formula  space group  theory  C_abs/V of a small sphere in water (400–700 nm) [μm²/μm³]  C_abs/V of a small sphere in water (700–1350 nm) [μm²/μm³]
La₂NiN  Cmcm, orthorhombic  DFT-r2SCAN  20  7.3
MgPd₅Si  P4/mmm, tetragonal  DFT-r2SCAN  16  5.7